DFT results

At the ωB97M-V//ωB97X-D3(BJ) level, the gas-phase dissociation BuPO3H2⁻ → CH2CH2P(O)(OH)2 + C2H5⁻ (parent molecule: butylphosphonic acid) (remark: not checked against measurements; more diffuse functions might bind the anion more; the ion is at best metastable) shows a dissociation energy at 0 K of 3.59 eV.
At the r²SCAN level, an O atom (bonded to 2 In and 1 Ga; 3.04 Å from the defect) at interstitial H (charge -1; as H on metal; nearest metals In at 1.9 Å, In at 2.3 Å, In at 2.9 Å, Ga at 3.1 Å and Ga at 3.4 Å) in amorphous In-Ga-Zn-O (In:Ga:Zn = 10:1:1) (remark: such values missed their lab check; a learned potential made the glass; usually not the lowest form at this charge) shows a ¹⁷O quadrupolar coupling constant C_Q of 4.85 MHz and an electric field gradient asymmetry parameter of 0.61.
At the GGA-PBEsol level, scandium-doped HfO2 in the polar Pca2_1 phase, Sc on 6.25% of cation sites with compensating V_O on 1.56% of O sites (single-domain (001) epitaxial film at +2% in-plane biaxial strain, single Hf30Sc2O63 SQS, 1 ∥ long axis, 3 ∥ polarization defined relative to the fluorite phase) (remark: not checked against measurements) shows a d33,f (clamped film, out-of-plane) of -5.26 pm/V.
At the r2SCAN+rVV10 level, wurtzite AlN with Y on 33.3% of the cation sites ((0001) film at -2% biaxial strain, one quasi-random Al32Y16N48 cell) shows a CN_eff(Al) of 3.9, an average bond length of Al of 1.909 Å, a CN_eff(Y) of 4.0, an average bond length of Y of 2.213 Å, a CN_eff(N) of 3.4 and an average bond length of N of 1.952 Å.
According to PBE0-D3(BJ), gaseous Sb(NEtMe)3 has a dipole moment of 0.26 D, a HOMO eigenvalue of -5.73 eV, a calculated HOMO-LUMO energy gap of 5.43 eV, a zero-point vibrational energy (ZPVE) of 868.6 kJ mol⁻¹, a standard molar entropy S°_m(298 K) of 590 J/(mol K) and a harmonic wavenumber of the strongest infrared band of 1015 cm⁻¹.
According to binary-encounter-Bethe (BEB) theory on Hartree-Fock orbitals with an ωB97M-V threshold, gaseous BCl(NEtMe) (name: chloro(ethylmethylamido)boron) (remark: not checked against measurements) has a peak electron-impact total ionization cross section (TICS) of 14.8 Å² and a position of the maximum in the electron ionisation cross-section of 74 eV.
According to PBE0-D3(BJ)//ωB97X-D3(BJ), the gas-phase DI process e⁻ + (CH2SiH3)2 → 2e⁻ + SiH3CH2CH2⁺ + SiH3 (parent molecule: 1,4-disilabutane) (remark: not checked against measurements) has a thermodynamic energy threshold E_thr at 0 K of 10.45 eV.
At the PBE0-D3(BJ)/SMD//B3LYP-D4 with no outer waters level, the aqueous equilibrium [Cr(NH3)5(H2O)]³⁺ + NH3 ⇌ [Cr(NH3)6]³⁺ + H2O (remark: the same calculation in ωB97M-V/SMD missed its lab check; the method's mean absolute error on like measurements is 8.8 log units) shows a log10 of the association constant at 25 °C of 5.5.
According to r2SCAN + T-matrix and Boltzmann transport, interstitial magnesium in AlN (charge state +2, free-carrier scattering neglected, defect concentration 1 × 10²⁰ cm⁻³, directionally averaged) (remark: this method missed its lab check on dopants that give free carriers; the defect's scattering is probably a little low) has a kL (T = 200 K) of 309 W/m-K, a kL (T = 400 K) of 136 W/m-K and a kL (T = 600 K) of 91.7 W/m-K.
At the PW6B95-D3(BJ)//ωB97X-D3(BJ) level, the gas-phase oxidative addition Ir(MeCp) + CH4 → IrH(MeCp)(CH3) (remark: the same calculation in ωB97M-V missed its lab check on transition metals' reaction enthalpies; strong spin-orbit coupling is left out) shows an enthalpy change of the reaction at 298 K of -209.0 kJ mol⁻¹.
At the transition-state theory on HSE06-D3(BJ)//r2SCAN+rVV10 with a ωB97M-V cluster correction level, the reaction Si-H* + AlCl3 → Si-AlCl2* + HCl (ligand exchange on a hydrogen-ended surface) on (111) face of silicon with one hydrogen atom chemisorbed on every outermost atom (lateral cell size 1.15 nm²) (remark: not checked against measurements) shows a log_10 r for barrier crossing from the gas phase (r in s⁻¹ per unoccupied site, p = 1 Torr, T = 100 °C) of -12.7, a log_10 r for barrier crossing from the gas phase (r in s⁻¹ per unoccupied site, p = 1 Torr, T = 200 °C) of -9.7, a log_10 r for barrier crossing from the gas phase (r in s⁻¹ per unoccupied site, p = 1 Torr, T = 300 °C) of -7.6, a log_10 r for barrier crossing from the gas phase (r in s⁻¹ per unoccupied site, p = 1 Torr, T = 400 °C) of -6.1, a log10 of the rate constant (s⁻¹) for reaction from the adsorbed state at 100 °C of -10.7 and a log10 of the rate constant (s⁻¹) for reaction from the adsorbed state at 200 °C of -5.8.
According to r2SCAN+rVV10, an isolated Ir adatom on Ir(111) with in-surface Zn at a concentration of 1/4 ML (remark: the added element's arrangement is assumed) has a dTS(ad–Ir), shortest, lowest-barrier hop of 2.35 Å, a transition-state height above the clean surface's topmost atom, for the lowest-barrier hop of 1.53 Å, a Bader charge at the transition state for the most favourable hop of -0.21 e and an absolute value of the Hirshfeld-projected spin moment on the adatom, easiest-hop TS of 0.78 Bohr magnetons.
According to B2GP-PLYP-D3(BJ)//ωB97X-D3(BJ), the gas-phase ion-pair formation e⁻ + SbO2F → SbOF⁺ + O⁻ + e⁻ (remark: not checked against measurements) has a thermodynamic energy threshold E_thr at 0 K of 11.15 eV.
According to HISS, copper replacing silicon in 4H-SiC (Si(h) site, total magnetization 3 μ_B (q = 0) and 2 μ_B (q = -1)) (remark: such values missed their lab check) has an Eem^vert (e⁻ capture, initial q = 0) of 1.86 eV, a vertical absorption energy for exciting an electron from the defect at charge -1 to the conduction band of 2.46 eV, a vertical emission energy for radiative hole capture at charge state -1 of 1.22 eV and a vertical optical ionization energy, hole to the valence band, initial charge state 0 of 1.82 eV.
At the r²SCAN level, an O atom (of a hydroxyl; neighbours Ga at 1.93 Å (which has 4 O), Zn at 2.03 Å (5 O); H at 0.968 Å; 0.97 Å from the defect) at interstitial H (charge -1; as a hydroxyl; nearest metals Ga at 2.4 Å, Zn at 2.5 Å, In at 3.1 Å, Ga at 3.4 Å and Zn at 3.6 Å) in low-density amorphous structure of InGaZnO4 at 5.53 grams per cubic centimetre (remark: not checked against measurements; a learned potential made the glass; metals trap two of the electrons, and in HSE06 such forms are almost never as stable as charge +1; includes a lasting rearrangement of the glass; without the cell's charged background, about 0.2 eV higher per unit of positive charge; with the core hole its sign may differ) shows an initial-state oxygen 1s core-electron binding energy minus its mean value in the film without defects of 1.13 eV and a change in the atom's initial-state O 1s binding energy on introducing the defect of 1.62 eV.
According to rev-vdW-DF2, an adlayer of iPr-dad on Co(0001) (1.33 nm² cell, iPr-dad: 1,4-diisopropyl-1,4-diazabutadiene) (remark: not checked against measurements; a forced packing, past saturation) has a ΔE_ads per adsorbate (mean, 3.0 nm^-2, negative = exothermic) of -0.55 eV.
According to TASK, a near-interface O vacancy with 2 N substituted for 2 O beside it, for amorphous Al2O3 on amorphous In3GaZn2O8 (0.4 Å deep in a-In3GaZn2O8, measured from interface 1) (remark: one site in one model; includes a wider rearrangement of the stack; the same calculation in HSE06 missed its lab check) has an Et − Ev (+1/0), a-In3GaZn2O8 of 1.05 eV.
According to r²SCAN, diffusion of the Al vacancy along the coincidence interface of Al3Sc(111) with Ta-terminated WC-type TaN(0001) (1:4 heterointerface supercell, azimuthal angle 0°, misfit strain of -1.6% and -1.6% accommodated in TaN) (remark: this method missed its lab check; an idealized interface) has a migration activation energy Ea,m parallel to [10-1] of 1.12 eV, a migration activation energy Ea,m parallel to [-12-1] of 1.12 eV, a minimum migration barrier over directions, relative to the bulk value of 0.07 eV and a migration barrier in the easiest direction minus the bulk's, plus the segregation energy of 0.34 eV.
At the optB88-vdW//rev-vdW-DF2 level, the surface reaction CNH2_ads → NH2_ads + C_ads over Mo(110) (remark: not checked against measurements) shows a reaction energy relative to isolated adsorbed species, without coadsorbate interactions of -0.79 eV.
At the PBE0-D3(BJ)//ωB97X-D3(BJ) level, the gas-phase dissociative ionization e⁻ + Ru(EtCp)Et(CO)2 → Ru(EtCp)Et(CO) + CO⁺ + 2 e⁻ (remark: not checked against measurements) shows a thermodynamic energy threshold E_thr at 0 K of 15.62 eV.
At the HSE level, Cd_Ga point defect in suspended monolayer GaSe (remark: such sites, shapes and spins missed their lab check) shows a M_tot (spin only, q = +1) of 0.0 Bohr magnetons, a shortest Cd–Se interatomic distance at charge +1 of 2.53 Å, a net atomic charge of Cd from Bader analysis, charge state +1 of 0.74 e, a M_tot (spin only, q = 0) of 1 Bohr magnetons, a shortest Cd–Se interatomic distance at charge 0 of 2.60 Å and a net atomic charge of Cd from Bader analysis, charge state 0 of 0.59 e.
According to B3LYP-D4/C-PCM, SiF3–OSi(NH2)3 in an aqueous environment (prior to attack on the bond marked by the dash) has a length of the Si–O bond to the leaving group of 1.574 Å.
At the PBE0-D3(BJ)//ωB97X-D3(BJ) level, the gas-phase dissociative electron attachment e⁻ + SnEtCl3 → SnCl3⁻ + C2H5 (remark: not checked against measurements) shows a thermodynamic energy threshold E_thr at 0 K of -1.34 eV.
According to r2SCAN-D4//ωB97X-D3(BJ), gaseous Ru(OH)2⁺ (quartet, cation of: dihydroxoruthenium) (remark: a ground state's spin is unsure) has a ΔE_elec (doublet − quartet) of 0.41 eV.
At the CCSD(T)//ωB97X-D3(BJ) level, gaseous Si2F6 (name: hexafluorodisilane) (remark: not checked against measurements) shows a vertical electron detachment energy of the anion of 2.26 eV.
At the ωB97X-D3(BJ) level, the gas-phase oxidative addition MoCp(CO)(NO) + SiH4 → MoH(SiH3)Cp(CO)(NO) (remark: the bond is only partly broken in the product) shows a Si–H distance in the product (broken bond) of 1.90 Å, a Si–H Mayer bond order in the product (broken bond) of 0.29, a product Mo-Si bond length (bond formed by the reaction) of 2.49 Å, a Mayer bond order of the product's new molybdenum–silicon bond of 0.77, a product Mo-H bond length (bond formed by the reaction) of 1.73 Å and a Mayer bond order of the product's new molybdenum–hydrogen bond of 0.61.
According to r2SCAN+rVV10, Se(SiMe3)2 adsorbed on bare Cu(111) (undissociated, 0.67 molecules/nm²) (remark: at best metastable, as a reacted form is lower in r2SCAN+rVV10) has a net QTAIM charge of the adsorbate of 0.09 e and a work function shift upon adsorption of -1.22 eV.
At the HSE06 on r2SCAN geometries level, diffusion of interstitial ruthenium in Mo2C (space group Pbcn) (a < c < b) (remark: not checked against measurements; a lower, disordered structure isn't counted; a hybrid on so coarse a k-mesh is unreliable in a metal) shows an energy barrier for migration parallel to [001] of 0.77 eV.
At the detailed balance with unit sticking on rev-vdW-DF2 level, SiH3OC(CH3)(CHC(CH3)(O)) adsorbed on Pt(111) (remark: this method missed its lab check on binding energies; a lower, chelated state may have been missed) shows a log10(k_des/s⁻¹) at 200 °C of 5.3, a log10(k_des/s⁻¹) at 300 °C of 7.4 and a log10(k_des/s⁻¹) at 400 °C of 9.0.
At the PBEsol ΔSCF on r2SCAN+rVV10 geometries level, an O atom (bonded to C, and to Ru of the surface) of intact adsorbed tBuCOOH on adsorbate-free Ru(0001) (0.99 nm⁻² coverage) (remark: its lab check passed, but had no case like this) shows an O 1s core-level binding energy (CLBE, Fermi-level reference, aligned to one measured peak) of 532.19 eV.
At the PBEsol + Boltzmann transport with a constant mean free path level, Cu3Au-type Ir3Zr (crystal structure from r2SCAN) (remark: the same calculation in r2SCAN missed its lab check) shows an apparent carrier density 1/(e·abs(⟨RH⟩)) at 295 K of 3.79 ×10²² cm⁻³ and a Hall-effect mobility at 295 K per nm of carrier mean free path of 2.07 cm² V⁻¹ s⁻¹.
At the LDA + Kubo-Greenwood on PBEsol geometries level, randomly located oxygen interstitial defects (O_i) in TaSi2 (space group P6_222) (mean over directions with stationary atoms, 5.8 defects for every 100 sites of the host lattice) (remark: not checked against measurements; the interstitials may not be on their most stable site; another site could change it twofold or more) shows a residual electrical resistivity of 196 μΩ-cm and a residual resistivity per unit defect concentration of 34 μΩ cm per % of sites.